## Co3CuAl2 (space group P4mm)
GGA-PBEsol results
cell parameter a: 2.791 Å
lattice parameter c: 8.754 Å

## Hf3Ti2Se10 (space group P-3m1)
r2SCAN+D3(BJ) results
cell parameter a: 3.677 Å
lattice parameter c: 30.62 Å

## SnPtS2Te2 (space group Pm), Br substituting for Te (next to 1 Pt and 2 Sn), 1 in 8
r2SCAN+D3(BJ) results
cell parameter a: 5.825 Å
lattice parameter b: 3.834 Å
lattice parameter c: 6.561 Å
average nearest-neighbor distance at the 3-coordinate dopant site: 2.876 Å
relative change in volume per atom: -0.445 %

## ordered Sn0.6Ge0.4 (space group C2), Sb on the Sn site (site 1 of 6), 1 of 18 replaced
r²SCAN results
cell parameter a: 6.242 Å
lattice parameter b: 31.15 Å
lattice parameter c: 4.429 Å
average nearest-neighbor distance at the 4-coordinate dopant site: 2.785 Å
relative change in volume per atom: 0.735 %